First-principles data

transition-state theory with Eckart tunneling on ωB97M-V//ωB97X-D3(BJ) run on the gas-phase protolysis TaCl5 + HBr → TaBrCl4 + HCl (remark: this method missed its lab check on rates) finished: log10 of the per-collision reaction probability at 100 °C in the high-pressure limit = -6.8, log10 of the per-collision reaction probability at 200 °C in the high-pressure limit = -6.1, log10 of the per-collision reaction probability at 300 °C in the high-pressure limit = -5.7, log10 of the per-collision reaction probability at 400 °C in the high-pressure limit = -5.3
transition-state theory with Eckart tunneling on ωB97M-V//ωB97X-D3(BJ) run on gas-phase protolysis Rh(CH2CHCHCH2)Cp + CH3C(O)OH → Rh(CH2CHCHCH2)(CH3C(O)O) + CpH (remark: this method missed its lab check on rates) finished: log10 of the per-collision reaction probability at 100 °C in the high-pressure limit = -22.0, log10 of the per-collision reaction probability at 200 °C in the high-pressure limit = -18.7, log10 of the per-collision reaction probability at 300 °C in the high-pressure limit = -16.5, log10 of the per-collision reaction probability at 400 °C in the high-pressure limit = -14.9
transition-state theory with Eckart tunneling on ωB97M-V//ωB97X-D3(BJ) run on gas-phase proton-transfer ligand exchange between CrO₂Cl₂ and (CH₃)₂NNH₂ forming CrO₂(CH₃N(CH₃)NH)Cl + HCl (remark: this method missed its lab check on rates; part of the path wasn't followed, so the barrier may be higher) finished: log10 of the per-collision reaction probability at 100 °C in the high-pressure limit = -10.1, log10 of the per-collision reaction probability at 200 °C in the high-pressure limit = -9.4, log10 of the per-collision reaction probability at 300 °C in the high-pressure limit = -8.8, log10 of the per-collision reaction probability at 400 °C in the high-pressure limit = -8.5
transition-state theory with Eckart tunneling on ωB97M-V//ωB97X-D3(BJ) run on gas-phase conversion of the N,N'-dimethylacetamidinate complex Rh(Me-amd)(CO)₂ to RhH(Me-amd)(CH₃O)(CO)₂ by oxidative addition of CH₃OH, Me-amd: N,N'-dimethylacetamidinate (remark: this method missed its lab check on rates; may be far slower at low pressure) finished: log10 of the per-collision reaction probability at 100 °C in the high-pressure limit = -29.8, log10 of the per-collision reaction probability at 200 °C in the high-pressure limit = -24.7, log10 of the per-collision reaction probability at 300 °C in the high-pressure limit = -21.4, log10 of the per-collision reaction probability at 400 °C in the high-pressure limit = -19.0
transition-state theory with Eckart tunneling on ωB97M-V//ωB97X-D3(BJ) run on the gas-phase ligand exchange NbCp(CO)4 + AlH3 → NbH(CO)4 + AlH2Cp (remark: not checked against measurements; in ωB97M-V at 300 °C it's limited by the products' separation, so only an upper bound) finished: log10 of the per-collision reaction probability at 100 °C in the high-pressure limit = -30.4, log10 of the per-collision reaction probability at 200 °C in the high-pressure limit = -23.4, log10 of the per-collision reaction probability at 300 °C in the high-pressure limit = -18.9, log10 of the per-collision reaction probability at 400 °C in the high-pressure limit = -15.7
transition-state theory with Eckart tunneling on ωB97M-V//ωB97X-D3(BJ) run on gas-phase abstraction Rh(EtCp)(cod) + OH → Rh(cyclo[C(CH2CH2)CHCHCHCH])(cod) + H2O, cod: 1,5-cyclooctadiene (remark: not checked against measurements) finished: log10 of the per-collision reaction probability at 100 °C in the high-pressure limit = -3.8, log10 of the per-collision reaction probability at 200 °C in the high-pressure limit = -3.7, log10 of the per-collision reaction probability at 300 °C in the high-pressure limit = -3.7, log10 of the per-collision reaction probability at 400 °C in the high-pressure limit = -3.6
transition-state theory with Eckart tunneling on ωB97M-V//ωB97X-D3(BJ) run on the gas-phase insertion Pt(MeCp)(CH3)3 + SiF2 → Pt(SiF2CH3)(MeCp)(CH3)2 (remark: this method missed its lab check on rates; a far lower saddle may exist; may be far slower at low pressure) finished: log10 of the per-collision reaction probability at 100 °C in the high-pressure limit = -23.5, log10 of the per-collision reaction probability at 200 °C in the high-pressure limit = -19.8, log10 of the per-collision reaction probability at 300 °C in the high-pressure limit = -17.3, log10 of the per-collision reaction probability at 400 °C in the high-pressure limit = -15.6
transition-state theory with Eckart tunneling on ωB97M-V//ωB97X-D3(BJ) run on abstraction reaction OH + Ir(Me-amd)(CO)₂ → H₂O + Ir(CH₃NC(CH₂)NCH₃)(CO)₂ (gas phase), Me-amd: N,N'-dimethylacetamidinate (remark: not checked against measurements; overstated, as the saddle lies below the reactants) finished: log10 of the per-collision reaction probability at 100 °C in the high-pressure limit = -2.6, log10 of the per-collision reaction probability at 200 °C in the high-pressure limit = -3.2, log10 of the per-collision reaction probability at 300 °C in the high-pressure limit = -3.6, log10 of the per-collision reaction probability at 400 °C in the high-pressure limit = -3.8